Simulation summary

At the PBEsol (partly with r2SCAN force constants) + T-matrix and Boltzmann transport level, Co_Si in diamond cubic silicon (defects of charge +1 at 1×10²⁰ cm⁻³, 300 K, single-mode relaxation time approximation, no scattering by free electrons or holes) (remark: the same calculation in r2SCAN missed its lab check on dopants that give free carriers; from a small supercell, whose images affect the defect strongly; sensitive to a small gap between the defect's levels) shows a frequency below which phonons carry 50% of the heat of 1.5 THz and a phonon mean-free-path threshold below which 50% of heat conduction occurs of 1500 nm.
According to r2SCAN+rVV10, a free-standing (011) film of 8 cation layers cut from polar orthorhombic (Pca21) ZrO2 (polar axis c, in-plane lattice relaxed, with areas as cut, bare, faces named by its polarization as cut) (remark: not checked against measurements; the film left that phase as it relaxed, and what it became depends on the search) has a slab energy in excess of the bulk crystal divided by the total area of both surfaces of 1.270 J m⁻², an E_rel (reference: bulk monoclinic P21/c) of 409.5 meV per cation and an E_vac(P+ face) − E_vac(P− face) of 0.00 eV.
At the r2SCAN ΔSCF on r2SCAN+rVV10 geometries level, a C atom (in C8H10O2Ru; bonded to O and Ru, and to 3 Co of the surface; one of 2 alike) of the adsorbed product of the step Ru(dmbd)(CO)3 → Ru(dmbd)(CO)2* + CO* (dmbd = 2,3-dimethylbutadiene) on pristine Co(0001) (coverage = 1.19/nm2) (remark: its lab check passed, but had no case like this; the product may have lower forms) shows a C 1s core-level binding energy relative to EF (calibrated against one experimental peak) of 285.30 eV.
At the r2SCAN ΔSCF on r2SCAN+rVV10 geometries level, a surface O atom (bonded to H and Hf, and to Al of the adsorbate; donating an H bond to O; 1.1 Å below the adsorbate-free surface's top heavy atom) beside intact adsorbed AlMe2Cl on amorphous HfO2 with 6.7 OH per nm² (coverage 0.84 per nm²) (remark: its lab check passed, but had no case like this; one small patch, and a learned potential made the glass) shows an O 1s BE (vs. E_vac of the adsorbate-free surface, one-point calibration to experiment) of 536.17 eV, an O 1s core-level shift with respect to the substrate line of 1.82 eV, an O 1s core-level shift excluding final-state screening, relative to the same line of the substrate of 0.72 eV and a screening component of the substrate-referenced oxygen 1s binding-energy shift of 1.10 eV.
According to ωB97M-V//ωB97X-D3(BJ), the gas-phase ion-pair formation e⁻ + ZnMe(NCO) → Zn(NCO)⁻ + CH3⁺ + e⁻ (remark: not checked against measurements) has a thermochemical threshold Eth(0 K) of 10.83 eV.
At the HSE06 + Boltzmann transport with a constant mean free path level, Ca3Ir4Ge4 (space group I-43m) (r2SCAN structure) (remark: not checked against measurements) shows a transverse ordinary magnetoresistance Δρ/ρ0 (three-axis mean, B × mean free path = 100 T·nm) of 2.0 %, a transverse ordinary magnetoresistance Δρ/ρ0 (three-axis mean, B × mean free path = 1000 T·nm) of 59 %, an orbital LMR at B × MFP = 100 T nm (mean of three axes) of 1.3 % and an orbital LMR at B × MFP = 1000 T nm (mean of three axes) of 25 %.
At the HSE06 on r2SCAN geometries level, an O atom (bonded to 2 In and 2 Zn; 2.80 Å from the defect) at an O vacancy (charge +2; the missing O was bonded to 1 In and 4 Zn; nearest metals Zn at 2.0 Å, Zn at 2.0 Å, In at 2.3 Å, Zn at 2.8 Å and Zn at 2.9 Å) in amorphous oxide of In and Zn in the atomic ratio 1:3 (remark: such values missed their lab check; a learned potential made the glass) shows a ¹⁷O QCC (C_Q) of 2.44 MHz.
At the HSE06 on r2SCAN geometries level, an O atom (bonded to 2 In and 1 Ga; 3.09 Å from the defect) at an O vacancy (charge +2; the missing O was bonded to 2 In and 2 Zn; nearest metals In at 2.2 Å, In at 2.4 Å, Zn at 2.7 Å, Zn at 2.9 Å and Zn at 3.1 Å) in amorphous InGaZnO4 generated with a cooling rate of 270 K/ps (remark: such values missed their lab check; a learned potential made the glass) shows a ¹⁷O QCC (C_Q) of 5.83 MHz.
According to rev-vdW-DF2//PBE0-D3(BJ), the gas-phase reaction Al(C2H5)2(hfac) → Al(CF2C(O)CHC(CF3)O)(C2H5) + CH3CH2F (hfac: hexafluoroacetylacetonate) (remark: not checked against measurements) has a ΔH_rxn at 298 K of 97.3 kJ/mol.
According to LAK on r2SCAN geometries, a Zn atom (neighbours O at 2.06, 2.07, 2.10 and 2.22 Å; H at 1.72 Å; nearest metal Zn at 3.02 Å; 1.72 Å from the defect) at interstitial H (charge -1; as H on metal; nearest metals Zn at 1.7 Å, In at 2.0 Å, In at 3.0 Å, Zn at 3.1 Å and In at 3.5 Å) in a-In–Ga–Zn–O with cation ratio In:Ga:Zn = 5:1:3 (remark: such values missed their lab check; a learned potential made the glass; usually not the lowest form at this charge; the sign means little, as η is near 1) has a ⁶⁷Zn quadrupole coupling constant (C_Q) of 16.0 MHz and an asymmetry parameter of the nuclear quadrupole interaction of 0.98.
At the PBEsol level, a single Co adatom on a pseudomorphic Co monolayer on Cu(111) (remark: not checked against measurements; the added element's arrangement is assumed) shows a surface migration energy by the hopping mechanism, easiest direction of 0.127 eV.
According to HISS, oxygen vacancy near the a-Al2O3/a-InGaZnO4 interface (5.1 Å into the amorphous Al2O3 from interface 1, total charge +2, reaction: H in the O vacancy + H on a nearby anion → the vacancy + H2) (remark: one path at one site in one model; not checked against measurements) has a barrier for the forward reaction of 1.82 eV, a reverse reaction barrier of 0.53 eV and a reaction energy, ΔE of 1.29 eV.
At the r2SCAN level, the V_Al–N complex in titanium trialuminide (TiAl3) (space group I4/mmm, tetragonal) (lowest-energy Al site, N coordinated by 3 Al and 2 Ti) (remark: not checked against measurements) shows a binding energy of interstitial nitrogen to the vacancy excluding ZPE (positive for attraction) of 1.05 eV and a vacancy trapping energy of interstitial nitrogen with zero-point correction (positive when trapping is favorable) of 1.05 eV.
At the r2SCAN-D4//ωB97X-D3(BJ) level, the gas-phase ion-pair formation e⁻ + SnMe3Ph → SnMe2Ph⁺ + CH3⁻ + e⁻ (remark: not checked against measurements) shows a thermochemical threshold Eth(0 K) of 8.95 eV.
According to PBEsol, the band of the N-C stretch of CH2 bonded to C and N (mixed with the N-C stretch of CH3 bonded to N; skeletal bend at Hf bonded to two N and two O; 2 modes per cell) at the reacting site after the step O-H* + O-Hf(NEtMe)3* → (O)2Hf(NEtMe)2* + HNEtMe (earlier: Hf(NEtMe)4 binds at O-H and loses NEtMe as HNEtMe) on a-SiO2 surface at a coverage of 4.1 OH/nm² (1.5 nm² per periodic cell) (remark: such values missed their lab check in r2SCAN+rVV10; one small patch, and a learned potential made the glass; the product may have lower forms) has an intensity-weighted band center in the harmonic approximation of 1160 cm⁻¹.
According to ωB97M-V//ωB97X-D3(BJ), the gas-phase dissociation Cu(hfac)(vtms)⁻ → Cu(vtms) + hfac⁻ (hfac: hexafluoroacetylacetonato, vtms: vinyltrimethylsilane) (remark: not checked against measurements) has an energy of dissociation at 0 K of 2.51 eV.
At the r2SCAN level, oxygen vacancy in amorphous Ga–Zn–O (Ga:Zn = 1:1) (N = 162 atoms, sample 7) (remark: a learned potential made the glass; not checked against measurements) shows a long-range migration enthalpy Em from the ground-state site, q = +2 of 1.69 eV.
At the ωB97M-V//ωB97X-D3(BJ) level, gaseous TaI5 (name: tantalum pentaiodide) (remark: not checked against measurements; unsure, as CCSD(T) disagrees; probably a little low, as the bonds to iodine come out too short) shows a vertical detachment energy (VDE) of the anion of 3.31 eV.
At the DD-PBE0 level, interstitial O in amorphous Ga-Zn oxide (Ga:Zn = 2:1) (at a site where it rests at charge 0 as a peroxide ion, with O bonded to Ga at 1.85 Å, Ga at 1.97 Å, and O bonded to Zn at 2.03 Å, Ga at 2.13 Å) (remark: a learned potential made the glass; not checked against measurements, and a related check on crystals missed; a single hole may be bound too weakly; one site in one model) shows a (-1/0) charge transition level below the CBM of 0.99 eV, a (-2/-1) charge transition level below the CBM of 3.01 eV, a (-1/0) charge transition level above the VBM of 3.18 eV and a (-2/-1) charge transition level above the VBM of 1.16 eV.
At the rev-vdW-DF2 level, the elementary reaction *Al(acac)Cl2 → *Al(acac)Cl + *Cl over Al/Ir-terminated IrAl(110) (acac: acetylacetonate) (remark: this method puts whole depositions too far uphill) shows a ΔrE for separately adsorbed species of -0.28 eV.
According to r2SCAN, an O atom (bonded to 4 In; 3.55 Å from the defect) at interstitial H (charge +1; as a hydroxyl; nearest metals Ga at 2.4 Å, In at 2.5 Å, Ga at 2.5 Å, In at 2.6 Å and In at 3.3 Å) in amorphous oxide of In and Ga in the atomic ratio 3:1 (remark: such values missed their lab check; a learned potential made the glass) has a ¹⁷O QCC (C_Q) of 2.65 MHz and an asymmetry parameter of the nuclear quadrupole interaction of 0.60.
At the DLPNO-CCSD(T)/CBS//B3LYP-D4 plus ωB97M-V/SMD solvation level, HF2⁻-induced Si–Si cleavage of SiH2(SiH3)-SiH3 in water (cluster model for Si) (explicit solvation by 3 further H2O, 1 mol dm⁻³ etchant, by an associative mechanism) (remark: this method missed its lab check; the change with temperature is unreliable; rough, as its top isn't a saddle) shows a log10 of the Eyring rate constant per bond (s⁻¹) at 80 °C and 1 M etchant of -6.1.
At the ωB97M-V//ωB97X-D3(BJ) level, the gas-phase protolysis SiH2I2 + HCl → SiH2ClI + HI shows a heat of reaction ΔH at 298 K of -15.5 kJ/mol, a Gibbs free energy change for the reaction at 100 °C and 1 bar of -18.4 kJ/mol, a Gibbs free energy change for the reaction at 200 °C and 1 bar of -19.3 kJ/mol, a Gibbs free energy change for the reaction at 300 °C and 1 bar of -20.2 kJ/mol and a Gibbs free energy change for the reaction at 400 °C and 1 bar of -21.1 kJ/mol.
According to RPBE on rescaled rev-vdW-DF2 geometries, substitutional Sn at a site 4.0 Å below the Rh(110) surface (remark: the same calculation in rev-vdW-DF2 missed its lab check on pure metals; reference state: run without spin, though it may be magnetic) has an energy change on moving the impurity to this site from an equivalent site 5.2 Å below the surface of -0.08 eV.
At the harmonic transition-state theory on optB88-vdW//rev-vdW-DF2 level, the MoSi2(10-11) surface reaction MoF5* → MoF4* + F* (hexagonal crystal structure, Si-terminated slab) (remark: the same calculation in rev-vdW-DF2 missed its lab check on barriers; the surface itself rearranges; it probably has a faster way to split; further bonds break past the saddle) shows a 200 °C forward rate constant, log10(k/s⁻¹) of 11.1, a 300 °C forward rate constant, log10(k/s⁻¹) of 11.4, a 400 °C forward rate constant, log10(k/s⁻¹) of 11.6, a base-10 logarithm of the per-site reverse rate constant in s⁻¹ at 300 °C and unit coverages of 6.3 and a log10 γ at 300 °C, γ = reaction probability per gas-surface collision of 0.0.
According to CCSD(T)//ωB97X-D3(BJ), the vapor-phase elimination of atomic Br from TaBr5 to give TaBr4 (remark: not checked against measurements) has a bond dissociation energy D_0 of 2.78 eV.
At the PBE0-D3(BJ)/SMD//B3LYP-D4 level, the aqueous cleavage of the Al-O bond of Al(OH)2(H2O)-OSi(OH)3 (a cluster model of a silicate of Al) by acid hydrolysis with H3O⁺ (3 more waters included explicitly, 1 mol dm⁻³ etchant, proceeds by hydrolysis) (remark: this method missed its lab check; the metal has fewer neighbors than in many solids, so may react far more easily than its film; the metal may hold too few waters; ωB97M-V's barriers on metals are below measured ones; forms with a further bridge, which can be much lower, were left out) shows a largest free energy barrier at 25 °C measured from the reactants or any preceding minimum of 36.0 kJ/mol and a log10 of the Eyring rate constant per bond (s⁻¹) at 25 °C and 1 M etchant of 6.5.
At the r2SCAN+rVV10//PBE0-D3(BJ) level, the gas-phase reaction AlH2(EtCp) → AlH2(CH3) + cyclo[C(CH2)CHCHCHCH] (remark: the same calculation in ωB97M-V missed its lab check on main-group barriers; a bond opens before this saddle, over an unknown barrier) shows an activation enthalpy ΔH‡ at 298 K, one step of 179.7 kJ/mol.
According to PBEsol on rescaled r2SCAN geometries, a freestanding nanowire (growth direction [10-10], diameter 0.46 nm) of tungsten carbide (WC) (space group P-6m2, hexagonal) (8 atoms per unit cell, composition W4C4, T = 300 K, transport along the wire axis) (remark: not checked against measurements; partly reconstructed from the ideal cut) has a ballistic electrical conductance for a chemical potential shift of -0.2 eV of 0.725 G₀, a ballistic electrical conductance for a chemical potential shift of -0.1 eV of 0.0231 G₀, a ballistic electrical conductance for a chemical potential shift of +0.1 eV of 0.0311 G₀ and a ballistic electrical conductance for a chemical potential shift of +0.2 eV of 0.606 G₀.
At the DD-PBE0 on HSE06 geometries level, V_O in rutile germania (space group P42/mnm, tetragonal) (charge +1, spin 1/2, about C2v symmetry, nucleus: Ge with 5 O at 1.78 to 1.85 Å, 3.7 Å from the atom with the most spin) (remark: this charge is never the stable one; the isotropic part lacks core polarization) shows an isotropic hyperfine coupling A_iso of the ⁷³Ge nucleus of -13.5 MHz and a ⁷³Ge dipolar hyperfine constant T (A∥ = a_iso + 2T) of -1.04 MHz.
According to LAK on r2SCAN geometries, GaAs (F-43m) with Se on 1.56% of the As sites (3.4×10²⁰ cm⁻³) (periodic array of neutral dopants, at the undoped r2SCAN lattice, no spin-orbit coupling) (remark: the same calculation in HSE06 missed its lab check; the sampled k-points may miss some valleys) has an EF − EV of 1.888 eV, a shift of the absorption edge to higher energy of 0.517 eV, an optical effective mass of the conduction electrons of 0.196 m_0 and an ωp (unscreened) of 1.56 eV.
At the transition-state theory on optB88-vdW//r2SCAN+rVV10 (no better than guessing on published processes) level, the initial uptake of MoCl5 after the inhibitor 1-hexene (100 Pa; a full layer wherever it stays) on W(110) (bare) against a-Si3N4 terminated by NH2 at 4.3 per nm² and NH at 4.3 per nm² (precursor pressure of 10 Pa) (remark: r2SCAN+rVV10 missed its lab check on sticking probabilities; first steps on ideal surfaces, not a film's selectivity; one patch of a glass that a learned potential made; the slab has a lower form; this approach missed its lab check on selectivity; uptake on Si3N4 may be too high; uptake on W(110) is rough) shows a log10 of the uptake selectivity for W(110) over Si3N4 (ratio of rates) at 250 °C of 0.0, a log10 of the uptake selectivity for W(110) over Si3N4 (ratio of rates) at 400 °C of 0.0 and a log10 of the uptake selectivity for W(110) over Si3N4 (ratio of rates) at 550 °C of 0.4.